Simulation summary

crystal  symmetry  case  method  remark  effective mass of electrons [m0]
triclinic Cu2ScLaCa2Se6  P-1  superlattice with 2/2 periodicity  PBEsol  doubtful  0.51
monoclinic TlLiBr2Cl2  P2_1/m  superlattice with 2/2 periodicity  rev-vdW-DF2  -  0.36
wurtzite AlN  P63mc  -  PBEsol  -  0.30
monoclinic ordered AgIn0.5Ga0.5O2  P2/m  superlattice with 1/1 periodicity  r2SCAN+D4  -  0.32
hexagonal MgSnSeTe  P6_3mc  -  HSE06  -  0.33
orthorhombic ZnSiAsP  I2_12_12_1  superlattice with 1/1 periodicity  PBEsol  -  0.35
tetragonal Pb2RuFeNb2Li2  P-4m2  superlattice with 1/1 periodicity  PBEsol  doubtful  0.43
BaSrSn2N4  P2221  2 + 2 superlattice  HSE06  -  0.27
HfO2  Pmn21  -  PBEsol+SOC  -  1.15
cubic ordered Mg0.75Zn0.25Se  P-43m  -  mBJ  -  0.25
triclinic ordered CuIn0.5Al0.5STe0.5Se0.5  P1  superlattice with 1/1 periodicity  PBEsol  -  0.10
tetragonal ordered ZnSe0.5S0.5  P-4m2  superlattice with 4/4 periodicity  r2SCAN  -  0.16